Q: What does r²SCAN give for TcNb7Li24O32 (Cm) (remark: the magnetic order is undecided)?
A: The net magnetic moment is 0.03 μB per atom.